NaAgTa2N4 (I-4) | vdW-DF3-opt1 | ΔE_f -0.82 eV atom⁻¹
Cd3SSe2 (P63mc) | PBEsol | ΔE_f -0.59 eV atom⁻¹
KLi2Sb (Pmmn) | HSE06 | ΔE_f -0.65 eV atom⁻¹
TiCoGe (Pnma) | r2SCAN | ΔE_f -0.58 eV atom⁻¹
Au4InBi (Cmcm) | PET-MAD-S 1.6 (machine-learned potential) | ΔE_f -0.06 eV atom⁻¹
HfRhNiZn (I-4m2) | r2SCAN | ΔE_f -0.62 eV atom⁻¹
CsRbOsO4 (I-4) | MACE-MPA-0 (machine-learned potential) | ΔE_f -1.53 eV atom⁻¹
Ga2SnTe (I-42d) | WC (remark: doubtful: it includes the strain energy of another functional's geometry) | ΔE_f -0.13 eV atom⁻¹
CsTiSeS2 (P-1) | AM05 (remark: doubtful: it includes the strain energy of another functional's geometry) | ΔE_f -1.32 eV atom⁻¹
NbSe5 (Cmcm) | BEEF-vdW (remark: doubtful: it includes the strain energy of another functional's geometry) | ΔE_f -0.38 eV atom⁻¹
ordered Mo0.5W0.5ReS2Te2 (Cm) | PET-OMat-S (machine-learned potential) (remark: doubtful: it includes the strain energy of another functional's geometry) | ΔE_f -0.31 eV atom⁻¹
DyAgSb2 (P4/nmm) | PBEsol | ΔE_f -0.67 eV atom⁻¹
U3PdPt2In3 (P-6) | PBEsol | ΔE_f -0.27 eV atom⁻¹
BaSr3Pd (I4mm) | BLYP (remark: doubtful: it includes the strain energy of another functional's geometry) | ΔE_f -0.40 eV atom⁻¹
Ru7Ir3 (P-6m2) | HSE06 | ΔE_f 0.01 eV atom⁻¹
Cs6TeSO8F2 (F-43m) | PBEsol | ΔE_f -1.88 eV atom⁻¹
AgSbTe2 (Fd-3m) | HSE06 (remark: doubtful: it includes the strain energy of another functional's geometry) | ΔE_f -0.10 eV atom⁻¹; vs lab value: AgSbTe2 (Fm-3m): formation enthalpy -44.5 kJ/mol, or -0.115 eV/atom (298 K, EMF)
Au2Ga2Sb (P63/mmc) | PBEsol | ΔE_f -0.17 eV atom⁻¹
Cd4SeSTe2 (Pm) | PBEsol | ΔE_f -0.45 eV atom⁻¹
NbW3S8 (R-3m) | rev-vdW-DF2 | ΔE_f -0.81 eV atom⁻¹
YScCu2O2TeSe (Imm2) | SevenNet-0 (machine-learned potential) | ΔE_f -1.83 eV atom⁻¹
CaHgSn (P63mc) | r2SCAN-L (remark: doubtful: it includes the strain energy of another functional's geometry) | ΔE_f -0.49 eV atom⁻¹
Mg6Y3ScCo4 (Cm) | SevenNet-l3i5 (machine-learned potential) | ΔE_f -0.15 eV atom⁻¹
Ga7P3As2Sb2 (Cm) | PBEsol | ΔE_f -0.26 eV atom⁻¹